Computed values

crystal, space group, experimental value, method, remark, result
L12 In3Y, -, -, DFT-LDA, doubtful, mean Fermi velocity 6.688 10⁵ m/s
InBiAsSb, R3m, -, DFT (PBE), doubtful, mean Fermi velocity 8.998 10⁵ m/s
IrAl3, R-3m, -, DFT (r2SCAN), doubtful, mean Fermi velocity 6.729 10⁵ m/s
L12 FePd3, Pm-3m, "ordered moment = 2.73 μB (Cu3Au type, for Fe, 300 K, neutron diffraction and magnetization)", DFT (PBE), -, mean Fermi velocity 2.941 10⁵ m/s; spin polarisation near the Fermi level -50.33 %; largest spin moment on one atom 3.292 μB
hcp Gd, -, "ordered moment = 6.44 μB (single crystal, for Gd, local 4f moment by spin density integration, below saturation at unstated measurement temperature, excludes conduction electron polarization, polarized neutron diffraction)", DFT (r2SCAN), -, mean Fermi velocity 4.430 10⁵ m/s; largest spin moment on one atom 7.092 μB
ZrN, P63/mmc, -, DFT (r2SCAN), doubtful, mean Fermi velocity 4.747 10⁵ m/s
L11 CuNi, R-3m, -, PW91, -, mean Fermi velocity 3.565 10⁵ m/s; largest spin moment on one atom 0.167 μB
SnInAg, Cm, -, PBE+D3(BJ), doubtful, mean Fermi velocity 10.13 10⁵ m/s
AuCu3-type Pd3La, -, -, optB88-vdW, -, mean Fermi velocity 7.339 10⁵ m/s
2H-Au, -, -, revPBE+D3(BJ), -, mean Fermi velocity 12.47 10⁵ m/s
CuSnO2, P4mm, -, DFT (r2SCAN), -, mean Fermi velocity 4.716 10⁵ m/s
Cu2Ni, I4/mmm, -, DFT (PBEsol), -, mean Fermi velocity 4.603 10⁵ m/s
Ti2SeS, Imm2, -, DFT (r2SCAN), doubtful, mean Fermi velocity 2.612 10⁵ m/s
PtTe2, P-3m1, -, DFT (PBE), doubtful, mean Fermi velocity 5.328 10⁵ m/s
Pb3Y, Pm-3m, -, DFT-LDA, -, mean Fermi velocity 5.787 10⁵ m/s
TiRu2Nb, Fm-3m, -, DFT (PBEsol), -, mean Fermi velocity 3.422 10⁵ m/s
trigonal BaSi2, P-3m1, -, DFT (PBEsol), doubtful, mean Fermi velocity 5.507 10⁵ m/s
RuCoAl, I4mm, -, DFT (PBEsol), -, mean Fermi velocity 2.757 10⁵ m/s; spin polarisation near the Fermi level 8.75 %; shear modulus (Hill average) 105.2 GPa; Young's modulus (Hill average) 271.2 GPa; elastic constant C11 314.9 GPa; elastic constant C12 147.2 GPa
hexagonal close-packed Pd, -, -, DFT (r2SCAN), doubtful, mean Fermi velocity 2.579 10⁵ m/s
TaTiSi2, Cmmm, -, PW91, doubtful, mean Fermi velocity 4.440 10⁵ m/s
B2 CuPd, Pm-3m, -, DFT-LDA, -, mean Fermi velocity 3.766 10⁵ m/s
NbTaAsP, Imm2, -, DFT (r2SCAN), doubtful, mean Fermi velocity 3.258 10⁵ m/s
InGaNSb, R3m, -, DFT-LDA, doubtful, mean Fermi velocity 4.127 10⁵ m/s
CuAu3, Pm-3m, -, DFT (PBE), -, mean Fermi velocity 9.629 10⁵ m/s